Calculated properties

When gaseous GaCl2(NC4H8) (name: dichloro(pyrrolidino)gallium) is calculated with ωB97M-V without VV10//ωB97X-D3(BJ) (remark: not checked against measurements), the mean static electronic polarisability is 16.3 Å^3.
When indium on the aluminum sublattice at a threading screw dislocation with b = [0001] in aluminium nitride (AlN) (P6_3mc, No. 186) (b = [0001], line direction [0001], lowest-energy core found, one defect every 10.0 Å along the line) is calculated with HSE06 on r2SCAN geometries (remark: the same calculation in r2SCAN missed its lab check in Si), the defect–dislocation interaction energy, attraction counted as positive, Fermi energy 1.8 eV above the valence band edge is 2.08 eV and the defect–dislocation interaction energy, attraction counted as positive, Fermi energy 3.94 eV above the valence band edge is 2.73 eV.
When (cyclopentadienyl)tris(dimethylamido)hafnium adsorbed on a full inhibitor layer of butylamine (bound by BuNH2 → C4H10N* + ½ H2; 6.1 per nm²), less one molecule per cell, on clean Cu(111) (1.48 nm² supercell) is calculated with optB88-vdW//r2SCAN+rVV10 (remark: not checked against measurements), the adsorption energy for molecular (undissociated) adsorption, negative if favorable is -0.78 eV.
When the reaction cyclo[CH(O)CH2CH2CHCHCH2CH2CH]* → cod* + O* on Rh(111) (cod: 1,5-cyclooctadiene) is calculated with rev-vdW-DF2 (remark: not checked against measurements), the reaction energy for separately adsorbed reactants and products is -0.59 eV.
When the gas-phase reaction CrO2(OH)2⁻ → CrO2(OH) + OH⁻ is calculated with ωB97M-V//ωB97X-D3(BJ) (remark: not checked against measurements; unsure, as CCSD(T) disagrees; the double hybrid and the other functionals disagree), the dissociation energy D_0 is 4.47 eV.
When a C atom (in C3H7Cl2Si; bonded to 2 H and 2 C) of reacted Si(nPr)Cl3 (split into C3H7Cl2Si (on O) and Cl (on Si)) on dehydrated amorphous SiO2 with strained, exposed Si sites and 1.4 free OH/nm² (areal coverage of 0.69 per square nanometer) is calculated with HSE06 ΔSCF on r2SCAN+rVV10 geometries (remark: not checked against measurements; one small patch, and a learned potential made the glass; the surface is metastable, as it has a lower form; other products may be lower), the core-level C 1s binding-energy shift (relative to C bonded to 2 H and 2 C in gaseous Si(nPr)Cl3) is -0.37 eV.
When B(OH)2–OB(OH)2 + H3O⁺(aq) (B–O acid hydrolysis, B2O3 cluster model) (associative pathway, 3 additional explicit waters, etchant concentration 1 mol/L) is calculated with r2SCAN-D4/SMD//B3LYP-D4 (remark: this method missed its lab check; probably too high, as the hydronium must stay beside the bond), the Gibbs energy ΔG of the post-reactive complex relative to the reactants at infinite separation (25 °C) is 23.3 kJ/mol.
We ran r2SCAN molecular dynamics on one impact of a neutral 5 eV Ar atom on (0001) face of graphite (projectile launched 45° from the normal, aimed to miss one top-layer carbon atom by 1.42 Å and another by 0.43 Å, 0 K substrate, depths taken from the highest host atom, negative above it) (remark: the total energy wasn't well conserved; one trajectory, not a mean) and found that its potential energy gained by the system at time 98.8 fs is 1.27 eV, its potential energy gained by the system at time 117 fs is 1.36 eV, its potential energy gained by the system at time 135.2 fs is 1.27 eV, its potential energy gained by the system at time 153.3 fs is 0.94 eV, its potential energy gained by the system at time 171.5 fs is 0.62 eV and its potential energy gained by the system at time 213.1 fs is 0.54 eV.
When the F_i-H_i associate in gallium mononitride (GaN) (charge state 0) is calculated with r²SCAN (remark: such values missed their lab check, which had only other elements), the Ga 2p XPS binding energy shift from the pristine host (initial-state approximation, one atom 1.8 Å away from the defect center) is 0.60 eV, the initial-state Ga 2p core-level binding-energy shift relative to the perfect crystal, averaged over 2 atoms 2.3 Å from the defect center is 0.08 eV, the initial-state Ga 2p core-level binding-energy shift relative to the perfect crystal, averaged over 2 atoms 2.9 Å from the defect center is -0.12 eV, the Ga 2p XPS binding energy shift from the pristine host (initial-state approximation, one atom 3.1 Å away from the defect center) is -0.02 eV, the Ga 2p XPS binding energy shift from the pristine host (initial-state approximation, one atom 3.4 Å away from the defect center) is -0.02 eV and the Ga 2p XPS binding energy shift from the pristine host (initial-state approximation, one atom 4.5 Å away from the defect center) is 0.24 eV.
When the gas-phase electron-impact dissociative ionization e + NbF2Cl → NbFCl⁺ + F + 2e is calculated with PBE0-D3(BJ)//ωB97X-D3(BJ) (remark: not checked against measurements), the 0 K thermochemical limit for the reaction is 13.86 eV.
We ran HISS on nitrogen incorporated in place of oxygen in an amorphous In-Ga-O network (In-to-Ga ratio of 3 to 1) (oxygen position formerly bound to four indium atoms at 2.15, 2.16, 2.17 and 2.21 Å, Fermi level at the bottom of the conduction band, relative to half a molecule each of N2 and O2) (remark: a learned potential made the glass; not checked against measurements, and a related check on crystals missed; a single hole may be bound too weakly; one site in one model) and found that its defect formation energy, q = 0 is 5.26 eV.
When the gas-phase reaction P(NEtMe)3 + NH3 → P(NH2)(NEtMe)2 + HNEtMe is calculated with ωB97M(2)//PBE0-D3(BJ) (remark: not checked against measurements), the reaction enthalpy ΔH_r at T = 298 K is 9.6 kJ/mol.
When an isolated pair of neutral I and Ba atoms (lowest electronic state found, relative to the separate atoms) is calculated with scalar-relativistic LDA (remark: not checked against measurements), the V(r = 0.35 Å) is 10444.8 eV, the V(r = 0.4 Å) is 7252.7 eV, the V(r = 0.45 Å) is 5189.5 eV, the V(r = 0.5 Å) is 3790.0 eV, the V(r = 0.6 Å) is 2078.3 eV and the V(r = 0.7 Å) is 1256.3 eV.
We ran transition-state theory on HSE06-D3(BJ)//r2SCAN+rVV10 on the reaction C5H13O3Si* + H* → C5H14O3Si at a full inhibitor layer of trimethoxy(propyl)silane (bound by Si(nPr)(OMe)3 + H* → SiC5H13O2* + CH4O; 2.0 per nm²) on amorphous TiO2 with 4.1 OH per 100 Å² of surface (1.46 nm² supercell) (remark: r2SCAN+rVV10 missed its lab check on layers' densities and losses; one patch of a glass that a learned potential made; with estimated vibrations) and found that its Arrhenius E_a of the forward reaction at 250 °C is 0.79 eV, its log10[k₊ (s⁻¹)] for the forward reaction at 250 °C is 5.5, its −k_B d ln k_des/d(1/T) of the gaseous product at 250 °C is 1.85 eV and its log10 k_des (k_des in s⁻¹) for the gaseous product at 250 °C is 2.4.
When O2 adsorbed on TiN(111), with a full layer of O in the places of the next N (coverage 1.08 per nm², intact) is calculated with r2SCAN+rVV10 (remark: not checked against measurements; an idealized termination; at best metastable, as a reacted form is lower in r2SCAN+rVV10; a bond of the surface opens), the E_ads (negative for stable adsorption) is -2.19 eV.
We ran ωB97M-V//ωB97X-D3(BJ) on the gas-phase dissociation Hf(iPr)Cl3⁻ → HfCl3⁻ + iPr (remark: not checked against measurements) and found that its dissociation energy D_0 is 2.48 eV.
We ran rev-vdW-DF2 on CH3C(O)O(ads) on Co(0001) (remark: this method missed its lab check) and found that its reaction energy to form it from the gases CH4, H2O and H2 is 1.31 eV.
We ran r²SCAN on an O atom (neighbours Ga at 1.80 Å (which has 4 O), Zn at 1.88 Å (4 O), Zn at 2.03 Å (4 O)) in amorphous Ga-Zn mixed oxide with a molar Ga-to-Zn ratio of 1:1 (defect-free, melt-quenched sample 2) (remark: not checked against measurements; a learned potential made the glass) and found that its initial-state contribution to the O 1s binding energy shift from the average over O atoms in the defect-free film is -0.28 eV.
We ran r2SCAN+rVV10 on tBuCOOH adsorbed on amorphous HfO2 with 6.7 OH per nm² (coverage 0.84 per nm², intact) (remark: not checked against measurements; one small patch, and a learned potential made the glass; at best metastable, as a reacted form is lower in r2SCAN+rVV10) and found that its E_ads (negative for stable adsorption) is -1.58 eV.
When the reaction Ge2H6(g) + H* → GeH3* + GeH4(g) (exchange with a surface group; the molecule's Ge atom gives one of its own H atoms to the leaving group, and takes the surface's) at a surface Ge atom on H-terminated Ge(111) (1.25 nm² surface cell) is calculated with HSE06-D3(BJ)//r2SCAN+rVV10 (remark: not checked against measurements; the saddle covers only part of the step), the activation barrier from the adsorbed state is 1.55 eV, the energy of the transition state above the separated reactants is 1.18 eV, the ΔE‡_rev (adsorbed products) is 1.80 eV and the max(E_j − E_i) over all states i and later states j of the reaction path, including the desorbed state is 1.55 eV.
We ran ωB97M-V//ωB97X-D3(BJ) on the gas-phase dissociation IrCp(CO)(PMe3) → IrCp(PMe3) + CO (remark: not checked against measurements; far from the other functionals) and found that its BDE at 0 K is 2.98 eV.
When a Zn atom (bonded to 4 O; 3.60 Å from the defect) at an O vacancy holding one H (charge +1; as H on metal; the missing O was bonded to 3 In and 1 Ga; nearest metals Ga at 1.7 Å, In at 2.3 Å, In at 2.6 Å, In at 2.7 Å and In at 3.3 Å) in amorphous indium gallium zinc oxide with an atomic ratio of In:Ga:Zn = 3:1:1 is calculated with LAK on r2SCAN geometries (remark: such values missed their lab check; a learned potential made the glass), the ⁶⁷Zn C_Q is 33.1 MHz.
When gaseous AlCl2(AsH3) (name: (arsine)dichloroaluminium) is calculated with r2SCAN-D4//ωB97X-D3(BJ) (remark: not checked against measurements), the VIE is 7.55 eV, the adiabatic IE is 6.45 eV, the electron affinity at the fixed neutral geometry is 1.01 eV, the adiabatic electron affinity (anion is a weakly bound complex of fragments) is 1.76 eV and the anion VDE (anion is a weakly bound complex of fragments) is 2.63 eV.
When gaseous SiH3(Me-amd) (name: (N,N'-dimethylacetamidinato)silane) is calculated with binary-encounter-Bethe (BEB) theory on Hartree-Fock orbitals with an ωB97M-V threshold (remark: not checked against measurements), the electron-impact ionisation rate coefficient for Maxwellian electrons at kT = 2 eV is 5.1e-16 m³/s, the electron-impact ionisation rate coefficient for Maxwellian electrons at kT = 3 eV is 3.6e-15 m³/s, the electron-impact ionisation rate coefficient for Maxwellian electrons at kT = 5 eV is 2.3e-14 m³/s and the electron-impact ionisation rate coefficient for Maxwellian electrons at kT = 10 eV is 1.2e-13 m³/s.